DFT results

1. Ca2LaInSe2S2 (P2/m): GGA-PBEsol theoretical band gap 0.00 eV
2. MgHfSb (P4/nmm), (001) surface, 14.7 Å film: HSE12 theoretical band gap 0.00 eV
3. Y6Bi3TeSe2 (C2/m), (010) surface, 12.8 Å film: HSE theoretical band gap 0.00 eV
4. V3Ag2 (I4/mmm): HISS theoretical band gap 0.00 eV
5. Y2SnC(11-20) slab (P63/mmc), film thickness 5.4 Å: GGA-PBEsol theoretical band gap 0.00 eV
6. K2PtH4 (P42/mnm): GGA-PBEsol theoretical band gap 3.29 eV
7. Ba2Ca2SbBiS (I4mm): HSE theoretical band gap 1.06 eV
8. ZrTiS2Se2 (P2/m), sheet, 1 layer: HSE06+D3(BJ) theoretical band gap 0.59 eV
9. ScPdAu4, (010) film, about 9 Å thick (on the ordered crystal's own axes): HSE theoretical band gap 0.00 eV
10. MgGeF4 (P1), sheet, 2 layers: HSEsol theoretical band gap 5.79 eV
11. In2Ga3As4Sb(100) slab (I-4m2), film thickness 4.2 Å: r²SCAN theoretical band gap 0.86 eV
12. CuBiO3, slab model of the (001) surface, ~13 Å thick, indexed on the ordered crystal's axes, outermost Bi replaced by Sb: HSEsol+SOC theoretical band gap 1.58 eV
13. SrZn2(10-10) slab (P63/mmc), film thickness 5.0 Å: HSE theoretical band gap 0.00 eV
14. HfZr2TiS2O6 (C2): CAM-B3LYP theoretical band gap 5.14 eV
15. Cu4As (I4/m): BEEF-vdW theoretical band gap 0.00 eV
16. HgZnTe2(110) slab (I-42d), film thickness 8.9 Å: LDA theoretical band gap 1.19 eV
17. MgMo4Ir5(101) slab (P4/mmm), film thickness 11.0 Å: GGA-PBEsol theoretical band gap 0.00 eV
18. CaTiF6 (Fm-3m), (001) surface, 4.1 Å film: HISS theoretical band gap 7.90 eV
19. YRh2Sn(10-10) slab (P63/mmc), film thickness 7.7 Å: r²SCAN theoretical band gap 0.00 eV
20. FrHPo (Amm2): mBEEF theoretical band gap 0.00 eV
21. CoNi2, slab model of the (001) surface, thickness ≈ 12 Å, indexed as {111} in the underlying cubic cell, Cu substituted for the outermost Ni: GGA-PBEsol theoretical band gap 0.00 eV
22. MgTi2Pt2 (P4/mbm): HSE theoretical band gap 0.00 eV
23. AuCuIn(001) slab (I4/mmm), film thickness 20.4 Å: HSE theoretical band gap 0.00 eV
24. CrCo5(010) slab (Cm), film thickness 7.4 Å: GGA-PBEsol (remark: doubtful) theoretical band gap 0.00 eV